Relaxed structures from a DFT study of these cases:
- a Ga dangling bond (backed by three N) with added F near the interface of Si3N4 on the polar faces of GaN
- a Ga dangling bond (backed by three N) near the interface of Si3N4 on the polar faces of GaN

They can include metastable forms and reference structures, such as a clean host or a free molecule. Learned potentials proposed many of the starting structures, and made any amorphous part.

A periodic cell (FGa75H21N146Si50, net moment 1 μB), relaxed in r2SCAN:
293
Lattice="11.4786 0 0 -0.4415 11.4701 0 -0.2932 -0.2245 23.9293" pbc="T T T"
H 7.267 10.315 0.024
N 10.161 1.236 0.447
N -0.013 6.635 0.475
N 9.188 4.403 0.67
N 6.168 4.957 0.704
N 2.177 8.921 0.743
N 1.686 0.453 0.838
N 6.997 1.967 0.789
N 3.847 2.717 0.817
N 0.755 3.571 0.82
N 5.28 8.137 0.802
N 10.542 9.647 0.786
N 4.306 11.106 0.778
N 8.291 7.362 0.92
N 7.425 10.415 1.015
N 3.056 5.814 1.135
Ga 1.699 7.127 1.217
Ga 8.739 2.502 1.257
Ga 4.87 6.306 1.261
Ga 10.115 7.858 1.348
Ga 9.236 10.981 1.331
Ga 0.396 1.683 1.371
Ga 5.701 3.175 1.404
Ga 2.561 4.022 1.435
Ga 10.947 4.885 1.41
Ga 0.842 10.205 1.399
Ga 6.533 0.28 1.454
Ga 3.374 0.904 1.462
Ga 7.86 5.563 1.457
Ga 3.917 9.35 1.485
Ga 6.995 8.629 1.571
N 1.548 7.181 3.148
N 4.98 6.334 3.189
N 0.362 1.766 3.344
N 8.797 2.51 3.271
N 10.972 4.838 3.33
Ga 3.054 5.917 3.318
N 10.076 7.867 3.307
N 9.223 10.954 3.304
N 6.532 0.205 3.404
N 3.476 0.968 3.409
N 5.659 3.264 3.361
N 2.579 4.027 3.403
N 7.904 5.548 3.374
N 3.903 9.364 3.397
N 0.818 10.145 3.367
N 6.993 8.631 3.469
Ga 1.683 0.463 3.999
Ga 10.097 1.249 3.998
Ga 7.012 2.001 3.966
Ga 3.907 2.758 4.038
Ga 0.815 3.538 4.009
Ga 9.222 4.272 3.986
Ga 6.116 5.042 3.992
Ga -0.064 6.623 3.986
Ga 8.336 7.348 4.017
Ga 2.114 8.83 4.029
Ga 10.535 9.659 3.979
Ga 7.455 10.434 4.014
Ga 5.206 8.052 4.068
Ga 4.339 11.154 4.051
F 3.305 7.033 4.852
N 7.004 2.001 5.937
N 9.223 4.285 5.938
N 6.104 5.049 5.946
N -0.041 6.593 5.945
N 10.525 9.66 5.942
N 1.683 0.476 5.973
N 10.087 1.232 5.961
N 3.908 2.722 5.986
N 0.798 3.503 5.963
N 8.354 7.351 5.961
N 5.273 8.108 6.022
N 2.097 8.915 6.003
N 7.459 10.431 5.965
N 4.346 11.151 5.998
N 3.007 5.717 6.543
Ga 6.558 0.215 6.603
Ga 3.453 0.945 6.63
Ga 0.364 1.73 6.637
Ga 8.762 2.504 6.592
Ga 5.671 3.26 6.599
Ga 10.991 4.806 6.598
Ga 7.885 5.562 6.562
Ga 10.114 7.884 6.599
Ga 7.025 8.643 6.594
Ga 3.895 9.36 6.615
Ga 0.798 10.176 6.643
Ga 9.214 10.92 6.616
Ga 2.548 3.899 6.678
Ga 4.83 6.326 6.675
Ga 1.696 7.13 6.663
N 8.761 2.505 8.546
N 7.886 5.57 8.503
N 7.009 8.641 8.54
N 6.549 0.202 8.567
N 3.449 0.966 8.589
N 0.384 1.734 8.612
N 5.669 3.247 8.554
N 2.57 3.982 8.637
N 10.999 4.801 8.554
N 4.828 6.305 8.627
N 1.697 7.123 8.611
N 10.111 7.912 8.555
N 3.894 9.359 8.564
N 0.813 10.169 8.618
N 9.217 10.918 8.578
Ga 9.21 4.309 9.134
Ga 8.338 7.361 9.13
Ga 10.084 1.232 9.207
Ga 6.995 1.985 9.194
Ga 6.147 5.018 9.191
Ga 3.016 5.807 9.2
Ga -0.064 6.612 9.171
Ga 5.247 8.104 9.173
Ga 7.449 10.408 9.198
Ga 4.321 11.141 9.184
Ga 1.707 0.457 9.305
Ga 3.913 2.738 9.253
Ga 0.817 3.513 9.282
Ga 2.134 8.885 9.256
Ga 10.545 9.687 9.296
N 8.347 7.38 11.047
N 10.065 1.247 11.147
N 9.2 4.344 11.06
N 6.151 4.983 11.136
N -0.066 6.638 11.086
N 5.25 8.062 11.106
N 4.279 11.1 11.123
N 6.997 1.963 11.164
N 3.907 2.756 11.202
N 3.006 5.805 11.156
N 2.151 8.846 11.209
N 7.435 10.399 11.165
N 1.724 0.439 11.294
N 0.82 3.528 11.273
N 10.556 9.749 11.332
Ga 6.481 0.157 11.718
Ga 8.775 2.569 11.706
Ga 10.957 4.872 11.676
Ga 7.877 5.628 11.731
Ga 4.799 6.256 11.709
Ga 10.091 7.905 11.748
Ga 7.004 8.594 11.717
Ga 5.679 3.22 11.799
Ga 1.679 7.055 11.824
Ga 3.936 9.293 11.776
Ga 3.501 0.967 11.882
Ga 0.347 1.712 11.879
Ga 2.605 4.058 11.932
Ga 9.129 11.005 11.879
Ga 0.929 10.11 12.028
H 0.185 1.502 13.412
N 6.101 -0.026 13.547
H 3.818 1.128 13.472
N 8.942 2.949 13.561
N 10.789 5.199 13.604
N 8.082 5.776 13.647
N 5.011 6.099 13.608
N 9.998 7.823 13.643
N 6.986 8.281 13.606
N 1.402 7.121 13.749
N 2.951 4.268 13.806
N 4.059 8.678 13.762
N 9.023 -0.012 13.94
N 5.58 3.13 13.876
H -0.017 4.534 14.019
N 1.569 9.809 13.971
H 6.55 3.373 14.112
Si 9.146 4.57 14.095
Si 8.403 7.418 14.159
Si 5.497 7.604 14.201
H 4.264 9.612 14.15
Si -0.218 6.835 14.272
Si 4.557 4.644 14.359
H 0.441 2.648 14.451
Si 2.383 8.328 14.49
H 9.32 10.96 14.488
Si 5.573 1.308 14.562
Si 6.955 11.163 14.62
Si 8.824 1.707 14.716
N 0.547 3.386 15.153
N 7.242 1.361 15.275
Si 2.172 3.891 15.267
Si 0.889 10.587 15.26
N 1.511 0.795 15.506
N 10.665 10.629 15.686
N 3.361 2.721 15.848
N 9.198 4.318 15.762
N 4.645 0.434 15.902
N 10.087 1.824 15.916
N 5.693 7.633 15.913
N 8.47 7.853 15.865
N 6.584 10.159 15.927
N -0.387 6.782 16.021
N 4.708 4.817 16.09
Si 10.61 3.446 16.175
N 2.8 8.028 16.179
Si -0.112 0.792 16.284
Si 3.013 1.158 16.277
H 9.05 5.11 16.373
N 1.951 5.241 16.398
Si 7.036 8.576 16.444
Si 9.806 7.577 16.902
Si 4.373 7.912 16.904
N 1.288 10.021 16.904
Si 5.266 10.847 16.915
H 6.412 2.038 17.049
Si 4.534 3.323 16.977
Si 3.446 5.377 17.201
Si 0.5 5.74 17.152
Si -0.365 10.187 17.306
N 4.248 9.561 17.536
N 11.076 4.195 17.614
Si 2.51 9.155 17.605
N 5.689 2.337 17.71
H 6.812 6.029 17.819
N 2.585 1.332 17.925
N 10.305 8.904 17.948
N -0.148 0.304 18.009
N 9.398 6.423 18.088
N 4.063 6.681 18.102
N 6.855 0.102 18.168
N 3.493 3.984 18.197
N 7.085 8.753 18.155
H 2.038 0.592 18.337
H 8.754 2.122 18.631
N 0.605 6.732 18.589
Si 7.923 5.975 18.781
Si 2.662 2.713 18.927
Si 7.37 10.345 18.881
Si 10.063 3.871 19.047
Si 5.912 1.25 19.138
N 9.641 2.19 19.125
N 8.354 4.406 19.313
N 2.107 8.835 19.339
Si 10.359 0.67 19.423
Si 10.564 6.5 19.372
N 8.976 10.658 19.51
Si 10.107 9.282 19.65
Si 6.497 8.111 19.715
Si 4.278 6.26 19.82
N 4.971 -0.086 19.942
Si 1.605 7.252 19.936
N 1.289 3.01 19.957
N 3.801 2.283 20.115
N 10.928 4.963 20.074
N 5.432 4.882 20.153
N 7.488 6.84 20.235
N 2.567 5.843 20.272
N 9.889 7.756 20.318
N 4.891 7.907 20.274
N 6.635 9.74 20.317
N 6.392 2.449 20.351
Si 7.118 4.005 20.408
N 2.138 0.302 20.506
Si 1.126 4.638 20.603
N -0.031 9.871 20.607
Si 1.714 10.048 20.585
Si 4.891 3.35 20.733
Si 3.772 0.723 20.785
Si 4.776 9.722 20.802
Si 1.127 1.582 21.049
N 10.988 0.919 21.138
H -0.389 10.687 21.12
N 0.695 7.349 21.545
Si 8.676 7.351 21.459
H 0.165 8.221 21.509
N 3.134 9.863 21.681
Si 7.256 10.077 21.917
N 7.374 4.259 22.142
N 8.365 0.266 22.156
N 0.778 4.823 22.317
N 9.523 5.997 22.325
N 8.191 8.721 22.318
N 4.512 3.63 22.392
N 5.526 10.134 22.404
H 7.57 0.8 22.53
N 4.082 0.929 22.459
Si 9.805 1.242 22.504
N 1.676 2.293 22.529
N 10.125 3.019 22.51
H 5.516 6.094 22.533
Si -0.198 6.221 22.605
Si 8.967 4.374 22.821
Si 5.815 4.69 22.895
Si 3.432 2.393 23.026
Si 0.375 3.341 23.027
Si 4.053 10.824 22.959
H 5.058 8.071 23.724
H 1.964 8.784 23.657
H 10.186 9.412 23.694
H 7.937 7.3 23.84

A periodic cell (FGa75H21N146Si50, charge -1), relaxed in r2SCAN:
293
Lattice="11.4786 0 0 -0.4415 11.4701 0 -0.2932 -0.2245 23.9293" pbc="T T T"
H 7.265 10.289 0.023
N 10.165 1.229 0.446
N 0.02 6.628 0.521
N 9.186 4.403 0.682
N 6.148 4.966 0.747
N 1.69 0.433 0.835
N 7.001 1.963 0.786
N 3.844 2.717 0.834
N 0.767 3.567 0.837
N 3.062 5.776 0.817
N 2.169 8.863 0.8
N 10.543 9.636 0.788
N 4.311 11.114 0.761
N 8.304 7.354 0.928
N 5.271 8.081 0.863
N 7.424 10.399 1.013
Ga 8.74 2.499 1.26
Ga 1.781 7.027 1.335
Ga 9.237 10.969 1.331
Ga 6.537 0.273 1.45
Ga 0.411 1.678 1.369
Ga 5.699 3.167 1.412
Ga 10.954 4.875 1.423
Ga 4.759 6.256 1.389
Ga 10.135 7.841 1.356
Ga 0.852 10.181 1.395
Ga 3.374 0.906 1.461
Ga 2.594 4.101 1.468
Ga 7.848 5.56 1.465
Ga 3.923 9.352 1.459
Ga 6.991 8.609 1.569
N 0.358 1.742 3.342
N 8.8 2.503 3.274
N 10.962 4.818 3.34
N 4.873 6.27 3.315
N 1.62 7.071 3.268
N 10.09 7.854 3.314
N 3.933 9.445 3.341
N 9.223 10.94 3.305
N 6.551 0.206 3.401
N 3.469 0.967 3.408
N 5.663 3.243 3.37
N 2.572 4.003 3.405
N 7.895 5.544 3.383
N 0.813 10.13 3.364
N 7.006 8.615 3.467
Ga 1.684 0.448 3.999
Ga 10.096 1.236 3.997
Ga 7.02 1.993 3.969
Ga 3.9 2.744 4.036
Ga 0.812 3.512 4.004
Ga 9.217 4.263 3.989
Ga 6.116 5.019 4.006
Ga 3.03 5.828 3.992
Ga -0.064 6.6 3.999
Ga 8.345 7.338 4.025
Ga 2.139 8.85 4.024
Ga 10.537 9.647 3.984
Ga 7.456 10.422 4.014
Ga 4.35 11.174 4.039
Ga 5.208 8.08 4.065
F 3.442 7.579 4.794
N 7.008 1.986 5.942
N 9.218 4.275 5.943
N 10.512 9.659 5.948
N 1.676 0.475 5.975
N 10.088 1.228 5.964
N 3.906 2.716 5.99
N 0.797 3.498 5.963
N 6.119 5.028 5.958
N 2.999 5.689 6.03
N -0.055 6.582 5.957
N 8.368 7.342 5.969
N 2.055 8.947 6.043
N 7.462 10.426 5.968
N 4.344 11.15 5.994
N 5.325 8.116 6.058
Ga 6.554 0.203 6.598
Ga 3.447 0.944 6.623
Ga 0.369 1.736 6.632
Ga 8.761 2.496 6.591
Ga 5.669 3.245 6.591
Ga 2.566 3.965 6.643
Ga 10.988 4.795 6.59
Ga 7.883 5.557 6.562
Ga 4.775 6.302 6.593
Ga 1.735 7.085 6.587
Ga 10.124 7.878 6.601
Ga 7.051 8.635 6.609
Ga 3.892 9.351 6.603
Ga 9.21 10.921 6.616
Ga 0.775 10.185 6.66
N 8.76 2.498 8.549
N 7.883 5.567 8.507
N 1.721 7.087 8.547
N 6.548 0.193 8.569
N 3.445 0.959 8.589
N 0.385 1.729 8.614
N 5.667 3.235 8.552
N 2.572 3.992 8.604
N 10.995 4.791 8.552
N 4.793 6.285 8.558
N 10.119 7.907 8.56
N 7.022 8.633 8.557
N 3.896 9.354 8.561
N 0.804 10.166 8.636
N 9.215 10.915 8.583
Ga 9.207 4.303 9.129
Ga -0.045 6.602 9.141
Ga 8.348 7.352 9.131
Ga 5.243 8.081 9.13
Ga 10.086 1.229 9.205
Ga 6.993 1.978 9.189
Ga 3.903 2.738 9.23
Ga 6.13 5.018 9.156
Ga 3.016 5.793 9.191
Ga 2.133 8.861 9.215
Ga 7.448 10.403 9.2
Ga 4.319 11.134 9.176
Ga 1.707 0.451 9.305
Ga 0.826 3.51 9.261
Ga 10.54 9.682 9.299
N 8.352 7.374 11.049
N 10.065 1.242 11.149
N 9.199 4.34 11.058
N 6.146 4.984 11.113
N 3.007 5.799 11.148
N -0.057 6.635 11.066
N 5.25 8.046 11.079
N 4.278 11.093 11.12
N 6.995 1.959 11.163
N 3.903 2.753 11.19
N 2.146 8.833 11.185
N 7.434 10.395 11.17
N 1.725 0.437 11.299
N 0.823 3.526 11.262
N 10.554 9.745 11.337
Ga 6.479 0.152 11.716
Ga 8.774 2.564 11.701
Ga 10.96 4.87 11.659
Ga 7.873 5.621 11.719
Ga 4.799 6.251 11.699
Ga 10.096 7.897 11.739
Ga 7.001 8.585 11.702
Ga 3.934 9.278 11.744
Ga 5.675 3.22 11.78
Ga 1.68 7.05 11.815
Ga 3.503 0.965 11.872
Ga 0.348 1.713 11.873
Ga 2.604 4.053 11.924
Ga 9.128 11 11.879
Ga 0.932 10.103 12.013
H 0.187 1.516 13.409
N 6.1 -0.027 13.546
H 3.839 1.137 13.467
N 8.944 2.949 13.556
N 10.791 5.199 13.593
N 8.08 5.773 13.64
N 5.011 6.098 13.601
N 9.998 7.818 13.638
N 6.984 8.278 13.596
N 1.403 7.122 13.743
N 4.059 8.674 13.746
N 2.95 4.27 13.801
N 9.022 -0.009 13.943
N 5.579 3.135 13.866
H -0.016 4.533 14.007
N 1.571 9.81 13.966
H 6.549 3.378 14.099
Si 9.148 4.57 14.086
H 4.265 9.613 14.122
Si 8.401 7.416 14.151
Si 5.496 7.605 14.193
Si -0.217 6.834 14.268
Si 4.556 4.644 14.352
H 0.442 2.653 14.45
Si 2.386 8.33 14.482
H 9.32 10.963 14.491
Si 5.567 1.311 14.553
Si 6.953 11.169 14.62
Si 8.823 1.709 14.714
N 0.549 3.39 15.153
N 7.239 1.367 15.27
Si 2.172 3.897 15.265
Si 0.893 10.589 15.256
N 1.515 0.797 15.504
N 10.668 10.634 15.682
N 3.363 2.726 15.845
N 9.201 4.322 15.754
N 4.645 0.439 15.903
N 10.088 1.828 15.913
N 5.693 7.639 15.906
N 8.469 7.854 15.859
N 6.586 10.165 15.928
N -0.387 6.784 16.018
N 4.707 4.823 16.084
Si 10.611 3.451 16.174
N 2.803 8.033 16.172
Si -0.109 0.796 16.281
Si 3.014 1.165 16.279
H 9.049 5.114 16.365
N 1.951 5.247 16.395
Si 7.037 8.58 16.441
Si 9.805 7.579 16.9
Si 4.375 7.918 16.901
N 1.289 10.022 16.9
Si 5.267 10.854 16.917
H 6.414 2.045 17.047
Si 4.534 3.331 16.975
Si 3.447 5.385 17.199
Si 0.5 5.744 17.154
Si -0.364 10.191 17.303
N 4.248 9.566 17.532
N 11.074 4.2 17.612
Si 2.51 9.157 17.604
N 5.692 2.348 17.708
H 6.814 6.037 17.829
N 2.583 1.344 17.924
N 10.303 8.909 17.943
N -0.147 0.31 18.005
N 9.398 6.427 18.088
N 4.064 6.687 18.099
N 6.855 0.112 18.168
N 3.493 3.992 18.191
N 7.087 8.759 18.152
H 2.039 0.604 18.341
N 0.605 6.739 18.588
H 8.742 2.128 18.655
Si 7.925 5.981 18.791
Si 2.667 2.723 18.931
Si 7.372 10.353 18.879
Si 10.061 3.877 19.05
Si 5.911 1.267 19.143
N 9.643 2.196 19.121
N 8.354 4.415 19.326
N 2.106 8.84 19.336
Si 10.363 0.677 19.425
Si 10.567 6.504 19.374
N 8.979 10.665 19.504
Si 10.109 9.288 19.648
Si 6.502 8.118 19.72
Si 4.279 6.266 19.824
N 4.973 -0.073 19.939
Si 1.605 7.258 19.944
N 1.296 3.019 19.961
N 3.816 2.292 20.106
N 10.927 4.968 20.072
N 5.43 4.89 20.153
N 7.496 6.85 20.242
N 2.567 5.85 20.269
N 9.895 7.763 20.317
N 4.894 7.915 20.27
N 6.64 9.748 20.314
N 6.401 2.463 20.357
Si 7.119 4.023 20.431
N 2.139 0.314 20.502
Si 1.122 4.643 20.614
N -0.028 9.881 20.599
Si 1.719 10.058 20.583
Si 4.896 3.359 20.748
Si 3.774 0.735 20.787
Si 4.779 9.733 20.801
N 10.99 0.927 21.137
Si 1.129 1.592 21.056
H -0.387 10.696 21.115
Si 8.69 7.361 21.471
H 0.164 8.223 21.517
N 0.7 7.356 21.554
N 3.139 9.878 21.67
Si 7.259 10.091 21.917
N 8.366 0.279 22.151
N 7.369 4.284 22.163
N 0.768 4.822 22.317
N 9.539 6.014 22.348
N 8.2 8.739 22.312
N 4.519 3.633 22.402
N 5.529 10.149 22.395
H 7.572 0.81 22.53
N 4.08 0.944 22.456
Si 9.806 1.252 22.513
N 1.678 2.299 22.534
N 10.124 3.026 22.518
H 5.512 6.105 22.549
Si -0.172 6.229 22.648
Si 8.97 4.385 22.838
Si 5.797 4.708 22.938
Si 3.432 2.406 23.047
Si 0.383 3.347 23.049
Si 4.057 10.839 22.955
H 1.922 8.648 23.708
H 10.182 9.398 23.696
H 7.952 7.279 23.847
H 5.032 7.914 23.774

A periodic cell (FGa75H21N146Si50, charge +1), relaxed in r2SCAN:
293
Lattice="11.4786 0 0 -0.4415 11.4701 0 -0.2932 -0.2245 23.9293" pbc="T T T"
N 10.17 1.23 0.435
N 0.047 6.624 0.54
N 9.195 4.392 0.676
N 6.147 4.962 0.745
N 1.691 0.43 0.84
N 7.002 1.952 0.79
N 3.843 2.707 0.833
N 0.768 3.561 0.829
N 3.051 5.769 0.844
N 2.18 8.856 0.841
N 10.549 9.633 0.774
N 4.307 11.081 0.786
N 8.334 7.33 0.893
N 5.275 8.069 0.877
N 7.431 10.425 0.984
Ga 8.747 2.49 1.234
Ga 0.408 1.679 1.346
Ga 10.156 7.833 1.327
Ga 9.246 10.978 1.298
Ga 6.528 0.27 1.444
Ga 3.377 0.897 1.446
Ga 5.698 3.156 1.385
Ga 2.585 4.079 1.448
Ga 10.959 4.871 1.406
Ga 7.858 5.545 1.441
Ga 4.76 6.23 1.353
Ga 1.794 7.027 1.359
Ga 0.848 10.182 1.378
Ga 7.045 8.62 1.453
Ga 3.93 9.331 1.496
N 0.358 1.743 3.33
N 8.799 2.496 3.261
N 5.662 3.223 3.348
N 10.979 4.832 3.331
N 4.834 6.252 3.323
N 10.136 7.841 3.294
N 9.227 10.939 3.283
N 6.53 0.176 3.401
N 3.475 0.932 3.405
N 2.577 3.998 3.396
N 7.89 5.536 3.364
N 1.718 7.094 3.36
N 7.078 8.61 3.367
N 3.954 9.319 3.443
N 0.822 10.124 3.358
Ga 7.022 1.973 3.948
Ga 5.339 8.006 3.857
Ga 1.676 0.454 3.979
Ga 10.096 1.236 3.979
Ga 3.906 2.728 4.006
Ga 0.809 3.509 3.984
Ga 9.226 4.255 3.968
Ga 6.128 4.979 3.987
Ga 3.043 5.8 3.962
Ga -0.031 6.596 4.007
Ga 8.389 7.319 3.975
Ga 2.125 8.869 4.03
Ga 10.53 9.645 3.954
Ga 7.465 10.416 3.971
Ga 4.345 11.143 4.05
N 5.675 7.677 5.796
N 10.084 1.226 5.948
N 7.018 1.935 5.924
N 0.809 3.521 5.944
N 9.235 4.258 5.922
N 6.183 4.898 5.93
N 3.047 5.819 5.939
N 8.38 7.308 5.928
N 10.446 9.654 5.918
N 7.423 10.407 5.937
N 1.658 0.481 5.964
N 3.897 2.784 5.963
N -0.043 6.583 5.958
F 4.269 8.272 6.032
N 1.966 8.951 5.989
N 4.3 11.242 6.003
Ga 6.544 0.191 6.618
Ga 3.391 1.068 6.627
Ga 0.355 1.759 6.627
Ga 8.759 2.489 6.583
Ga 5.693 3.166 6.595
Ga 2.559 4.045 6.595
Ga 10.985 4.794 6.588
Ga 7.909 5.519 6.553
Ga 4.841 6.059 6.613
Ga 1.724 7.109 6.603
Ga 10.127 7.867 6.596
Ga 7.151 8.64 6.611
Ga 0.658 10.21 6.635
Ga 9.175 10.936 6.608
Ga 3.465 9.781 6.816
N 8.747 2.503 8.535
N 5.657 3.235 8.544
N 10.987 4.8 8.538
N 7.874 5.568 8.489
N 4.79 6.289 8.523
N 1.714 7.107 8.54
N 10.098 7.913 8.545
N 6.985 8.64 8.518
N 6.528 0.199 8.573
N 3.422 0.986 8.582
N 0.372 1.744 8.598
N 2.568 4.034 8.553
N 3.838 9.414 8.614
N 0.779 10.17 8.603
N 9.188 10.92 8.567
Ga 9.202 4.304 9.13
Ga -0.064 6.606 9.142
Ga 8.329 7.349 9.129
Ga 5.21 8.096 9.112
Ga 10.072 1.237 9.204
Ga 6.989 1.986 9.203
Ga 3.885 2.771 9.234
Ga 0.824 3.527 9.25
Ga 6.135 5.012 9.17
Ga 3.003 5.811 9.203
Ga 7.428 10.413 9.213
Ga 4.309 11.198 9.246
Ga 1.681 0.462 9.305
Ga 2.074 8.867 9.279
Ga 10.512 9.691 9.304
N 9.191 4.346 11.05
N 8.334 7.381 11.034
N 5.227 8.059 11.049
N 10.051 1.246 11.139
N 6.134 4.989 11.109
N 2.999 5.811 11.141
N -0.067 6.642 11.057
N 6.986 1.968 11.162
N 3.887 2.765 11.179
N 0.821 3.535 11.241
N 2.126 8.841 11.206
N 7.415 10.401 11.167
N 4.264 11.114 11.153
N 1.702 0.435 11.276
N 10.536 9.75 11.326
Ga 6.471 0.168 11.742
Ga 8.768 2.572 11.706
Ga 10.952 4.874 11.659
Ga 7.865 5.626 11.725
Ga 4.79 6.261 11.705
Ga 10.083 7.901 11.739
Ga 6.983 8.589 11.702
Ga 5.659 3.221 11.79
Ga 1.665 7.05 11.831
Ga 3.92 9.29 11.764
Ga 3.466 0.98 11.899
Ga 0.337 1.721 11.863
Ga 2.597 4.061 11.934
Ga 9.114 11.008 11.891
Ga 0.911 10.114 12.038
H 0.193 1.522 13.397
H 3.707 1.125 13.467
N 6.102 0.004 13.566
N 8.943 2.952 13.553
N 10.79 5.2 13.586
N 8.078 5.775 13.634
N 5.011 6.103 13.596
N 9.994 7.818 13.63
N 6.979 8.279 13.586
N 1.4 7.122 13.744
N 4.057 8.681 13.741
N 2.954 4.276 13.8
N 9.028 -0.01 13.936
N 5.583 3.133 13.87
H -0.017 4.534 14.006
N 1.562 9.811 13.962
H 6.555 3.386 14.087
Si 9.148 4.573 14.088
H 4.261 9.616 14.13
Si 8.397 7.419 14.151
Si 5.494 7.609 14.197
Si -0.221 6.834 14.27
Si 4.558 4.65 14.359
H 0.451 2.656 14.452
Si 2.381 8.331 14.487
H 9.328 10.964 14.488
Si 5.614 1.333 14.603
Si 6.964 11.171 14.63
Si 8.842 1.715 14.717
N 0.553 3.4 15.146
N 7.268 1.371 15.294
Si 2.178 3.901 15.269
Si 0.894 10.594 15.258
N 1.522 0.801 15.505
N 10.669 10.639 15.678
N 3.372 2.732 15.846
N 9.206 4.324 15.752
N 4.661 0.453 15.91
N 10.104 1.833 15.909
N 5.693 7.642 15.905
N 8.468 7.853 15.855
N 6.591 10.164 15.929
N -0.386 6.783 16.015
N 4.714 4.827 16.087
Si 10.619 3.456 16.173
N 2.805 8.036 16.169
Si -0.1 0.799 16.285
Si 3.022 1.17 16.28
H 9.044 5.109 16.369
N 1.958 5.25 16.396
Si 7.039 8.578 16.445
Si 9.806 7.578 16.898
Si 4.376 7.919 16.903
N 1.289 10.02 16.896
Si 5.273 10.854 16.924
Si 4.544 3.333 16.982
H 6.437 2.06 17.073
Si 3.451 5.385 17.204
Si 0.506 5.746 17.153
Si -0.364 10.189 17.299
N 4.249 9.568 17.532
N 11.081 4.201 17.613
Si 2.512 9.161 17.605
N 5.701 2.353 17.722
H 6.814 6.034 17.835
N 2.595 1.341 17.927
N 10.304 8.906 17.94
N -0.141 0.307 18.004
N 9.401 6.424 18.085
N 4.068 6.689 18.102
N 6.859 0.107 18.174
N 3.5 3.991 18.198
N 7.089 8.754 18.155
H 2.05 0.599 18.339
N 0.611 6.739 18.587
H 8.747 2.128 18.652
Si 7.931 5.978 18.791
Si 2.675 2.719 18.935
Si 7.377 10.347 18.881
Si 10.068 3.873 19.05
N 9.648 2.193 19.12
Si 5.919 1.26 19.152
N 8.361 4.412 19.328
N 2.113 8.839 19.338
Si 10.365 0.672 19.418
Si 10.572 6.499 19.369
N 8.983 10.659 19.505
Si 10.116 9.284 19.645
Si 6.507 8.11 19.72
Si 4.282 6.264 19.825
Si 1.612 7.257 19.941
N 4.983 -0.081 19.954
N 1.301 3.014 19.962
N 3.816 2.286 20.121
N 10.934 4.966 20.075
N 5.436 4.888 20.167
N 7.505 6.846 20.247
N 2.571 5.847 20.271
N 9.908 7.757 20.316
N 4.9 7.909 20.276
N 6.644 9.739 20.318
N 6.406 2.457 20.368
Si 7.123 4.02 20.427
N 2.148 0.305 20.509
Si 1.131 4.642 20.607
N -0.024 9.876 20.601
Si 1.722 10.05 20.586
Si 3.781 0.726 20.796
Si 4.902 3.353 20.75
Si 4.786 9.721 20.804
Si 1.136 1.585 21.05
N 10.995 0.923 21.132
H -0.383 10.691 21.114
Si 8.703 7.36 21.465
H 0.171 8.223 21.521
N 0.714 7.36 21.563
N 3.143 9.861 21.682
Si 7.27 10.077 21.912
N 8.371 0.272 22.141
N 7.377 4.285 22.165
N 0.783 4.819 22.318
N 8.216 8.732 22.321
N 4.525 3.623 22.41
N 9.558 6.015 22.361
N 5.537 10.131 22.409
H 7.566 0.818 22.471
N 4.083 0.924 22.475
Si 9.81 1.249 22.486
N 1.681 2.288 22.535
N 10.131 3.023 22.512
H 5.509 6.109 22.559
Si -0.151 6.228 22.641
Si 8.982 4.383 22.825
Si 5.802 4.707 22.922
Si 3.433 2.394 23.038
Si 0.388 3.342 23.034
Si 4.056 10.812 22.957
H 1.952 8.633 23.748
H 10.186 9.395 23.681
H 8.014 7.222 23.807
H 4.986 7.913 23.786
H 6.956 10.18 23.921
